Calculated properties

- gaseous trichlorooxovanadium (VOCl3), O atom (bonded to V), free molecule: r²SCAN+rVV10 bond length d(O-V) 1.56 Å